At the r2SCAN+rVV10 level, TaMoTe4 (space group P-3m1) (remark: doubtful) shows a mean density of states in a window of roughly ±0.4 eV centred on E_F of 0.395 states/eV per atom.

According to PBEsol, FePtNi2 (space group P2/m) has a mean density of states in a window of roughly ±0.4 eV centred on E_F of 0.950 states/eV per atom, a spin polarization P close to the Fermi level of -49.57 % and a largest local spin magnetic moment μ_spin of 2.951 μB.

At the PBE level, Ta2NbN3 (space group Pmc2_1) (+1.5% biaxial strain in (100), no Poisson relaxation) shows a mean density of states in a window of roughly ±0.4 eV centred on E_F of 0.129 states/eV per atom, an energy difference ΔE with respect to the unstrained lattice of 10.94 meV per atom and a mean in-plane stress σ_∥ (positive = tensile) of 10.07 GPa.

According to PBE, ScCdSi (space group P-6m2) has a mean density of states in a window of roughly ±0.4 eV centred on E_F of 0.496 states/eV per atom and a largest normal-mode wavenumber at the simulation cell's Brillouin-zone center of 283.8 cm-1.